Calculated properties

We ran GW (G₀W₀@r2SCAN) on NaLiAg<sub>2</sub>HfS<sub>4</sub> in P-42m (under biaxial strain of +2% in the (001) plane, other dimensions fixed) and found that its theoretical minimum direct band gap is 3.811 eV.

We ran TM on germanium disulfide in Pnnm (in the PbS<sub>2</sub> lattice) and found that its theoretical minimum direct band gap is 0.793 eV.